Simulation summary

Crystal, System, Method, Remark, Log10 of the prefactor of the reaction from the adsorbed state in s⁻¹ (250 °C), Log10 of the rate constant of the reaction from the adsorbed state in s⁻¹ (250 °C)
amorphous SiO2 with 4.1 OH per nm², "reaction [C11H19O2]* + Mo(CO)6 → [C11H19O2]Mo(CO)5* + CO at a full inhibitor layer of 2,2,6,6-tetramethyl-3,5-heptanedione (enol) (bound by Hthd + OH* → C11H19O2* + H2O; 1.4 per nm²), 1.45 nm² cell, gas at 10 Pa", transition-state theory on r²SCAN+rVV10, not checked against measurements; an unconfirmed saddle; one patch of a glass that a learned potential made; the reference layer relaxed to a lower form; the slab has a lower form; with estimated vibrations, 12.1, -7.3
clean Mo(110) surface, "reaction Mo(PhEt)2 → Mo(PhEt)* + PhEt* (Mo(PhEt)2 = bis(ethylbenzene)molybdenum) at a full inhibitor layer of ethanol (bound by EtOH → C2H5O* + ½ H2; 5.9 per nm²), lateral cell area 1.54 nm², under 10 Pa of gas", transition-state theory on r²SCAN+rVV10, "not checked against measurements; from a constrained structure, not a true saddle; the inhibitors move aside, over an unknown barrier; the top may be a constrained point on the way into the layer; with estimated vibrations", 13.7, -21.0